First-principles data

DFT-r2SCAN gives ZnH2 (I-42d) a shear modulus of elasticity of 14 GPa and a Young's modulus of 31 GPa.
r2SCAN+rVV10 gives MgTiPt2Sb2 (I-42d) a magnetic moment per atom of 0.00 μ_B/atom.
r2SCAN+U predicts that triclinic Rb$_2$V(PO$_4$)$_2$ (P$\bar{1}$, triclinic) has a shear modulus of elasticity of 22 GPa and a Young's modulus of 57 GPa.
DFT-r2SCAN gives Ba4Sc3TcO12 (Cmmm) a shear modulus of elasticity of 81 GPa and a Young's modulus of 200 GPa.
DFT-HSE06 gives monoclinic LiCuHgHfO$_4$ (P2/m, monoclinic) a theoretical bandgap energy of 3.25 eV.
DFT-HSE06 gives K2MgSiS4 (Fddd) a theoretical bandgap energy of 4.46 eV.
DFT-r2SCAN gives hexagonal La$_6$MoSb$_2$ (P$\bar{6}$2m, hexagonal) a shear modulus of elasticity of 21 GPa and a Young's modulus of 54 GPa.
DFT-r2SCAN gives Li3AcAs2 (P-3m1) an E$_f$ of -1.15 eV per atom.